{"compound": "NbH10C4OS2Cl3", "space_group": "#1", "method": "r²SCAN+rVV10", "bulk over shear modulus": 1.86, "longitudinal sound speed [km/s]": 3.11, "transverse sound speed [km/s]": 1.74, "mean sound speed [km/s]": 1.94, "Debye temperature [K]": 245, "minimum lattice thermal conductivity [W/(m K)]": 0.66}
{"compound": "Al21Pt8", "space_group": "#88", "method": "r²SCAN", "remark": "metallic, and in good metals electrons carry most of the heat", "bulk over shear modulus": 2.06, "longitudinal sound speed [km/s]": 5.54, "transverse sound speed [km/s]": 3.01, "mean sound speed [km/s]": 3.36, "Debye temperature [K]": 401, "minimum lattice thermal conductivity [W/(m K)]": 1.0}
{"compound": "Ga3AgPd4Ca2", "space_group": "#115", "method": "r²SCAN", "remark": "metallic, and in good metals electrons carry most of the heat", "bulk over shear modulus": 4.29, "longitudinal sound speed [km/s]": 4.14, "transverse sound speed [km/s]": 1.75, "mean sound speed [km/s]": 1.98, "Debye temperature [K]": 221, "minimum lattice thermal conductivity [W/(m K)]": 0.60}
{"compound": "AgYO3", "space_group": "#57", "method": "r²SCAN", "bulk over shear modulus": 2.58, "longitudinal sound speed [km/s]": 5.45, "transverse sound speed [km/s]": 2.75, "mean sound speed [km/s]": 3.09, "Debye temperature [K]": 389, "minimum lattice thermal conductivity [W/(m K)]": 1.1}
{"compound": "Mo2VCrO6", "space_group": "#146", "method": "r²SCAN+U", "bulk over shear modulus": 2.50, "longitudinal sound speed [km/s]": 7.36, "transverse sound speed [km/s]": 3.76, "mean sound speed [km/s]": 4.21, "Debye temperature [K]": 564, "minimum lattice thermal conductivity [W/(m K)]": 1.7}
{"compound": "PrKSiSe4", "space_group": "#4", "method": "r²SCAN+rVV10", "bulk over shear modulus": 1.72, "longitudinal sound speed [km/s]": 3.17, "transverse sound speed [km/s]": 1.81, "mean sound speed [km/s]": 2.01, "Debye temperature [K]": 196, "minimum lattice thermal conductivity [W/(m K)]": 0.40}
{"compound": "GaWRu2", "space_group": "#123", "method": "r²SCAN", "remark": "metallic, and in good metals electrons carry most of the heat", "bulk over shear modulus": 2.35, "longitudinal sound speed [km/s]": 5.67, "transverse sound speed [km/s]": 2.95, "mean sound speed [km/s]": 3.31, "Debye temperature [K]": 408, "minimum lattice thermal conductivity [W/(m K)]": 1.1}
{"compound": "BeHgTe2", "space_group": "#122", "method": "r²SCAN+rVV10", "bulk over shear modulus": 2.08, "longitudinal sound speed [km/s]": 3.49, "transverse sound speed [km/s]": 1.89, "mean sound speed [km/s]": 2.11, "Debye temperature [K]": 207, "minimum lattice thermal conductivity [W/(m K)]": 0.44}